DFT results

TASK predicts that an interfacial N dangling bond backed by three Ga, with F added, in Si$_{3}$N$_{4}$ on the polar faces of GaN (d = 1.1 Å into GaN, interface 2: N-polar GaN(000$\bar{1}$)/Si$_{3}$N$_{4}$) (remark: one site in one model; a lower structure may be missing; the passivant doesn't stay bonded at the defect; the defect moves or rebonds away from this site; its depth differs with its charge; the same calculation in HSE06 missed its lab check) has an E(-1/-2) − E$_{V}$, with E$_{V}$ of GaN of 1.22 eV. TASK predicts that O on N's site with added H near the interface of Al2O3 on GaN(0001) (d = 4.1 Å into GaN, interface 1: Ga-polar GaN(0001)/Al$_{2}$O$_{3}$) (remark: one site in one model; the passivant doesn't stay bonded at the defect; its depth differs with its charge; the same calculation in HSE06 missed its lab check) has an E(+2/0) − E$_{V}$, with E$_{V}$ of GaN of 2.03 eV. HSE06 gives a Ga vacancy near the Al$_{2}$SiO$_{5}$/GaN(0001) interface (interface 1: Ga-polar GaN(0001) against Al$_{2}$SiO$_{5}$, site 0.8 Å into GaN with 3 N and 1 O neighbours) (remark: one site in one model; the defect moves or rebonds away from this site; includes a wider rearrangement of the stack; not converged with the cell's size; this method missed its lab check) an E(+4/+3) − E$_{V}$, with E$_{V}$ of GaN of 0.08 eV, an E$_{C}$ − E$_{t}$ (+4/+3, GaN) of 3.13 eV, a (+4/+3) charge transition level above the VBM of amorphous Al$_{2}$SiO$_{5}$ of 0.86 eV, a separation between the amorphous Al$_{2}$SiO$_{5}$ conduction-band edge and the +4/+3 trap level, E$_{C}$ − E$_{t}$ of 4.85 eV, an E(+3/+1) − E$_{V}$, with E$_{V}$ of GaN of 1.36 eV and an E$_{C}$ − E$_{t}$ (+3/+1, GaN) of 1.85 eV. HSE06 gives a near-interface V_Ga for SiO$_{2}$ on polar-face GaN (in GaN, 1.2 Å from interface 2 (GaN (000$\bar{1}$), N face, against SiO$_{2}$), 4 N neighbours) (remark: one site in one model; a metastable level; the defect moves or rebonds away from this site; not converged with the cell's size; an unsure charge correction; this method missed its lab check) an E(-2/-3) − E$_{V}$, with E$_{V}$ of GaN of 2.01 eV, an E$_{C}$ − E$_{t}$ (-2/-3, GaN) of 1.20 eV, a (-2/-3) charge transition level above the VBM of amorphous SiO$_{2}$ of 3.07 eV and a separation between the amorphous SiO$_{2}$ conduction-band edge and the -2/-3 trap level, E$_{C}$ − E$_{t}$ of 4.40 eV.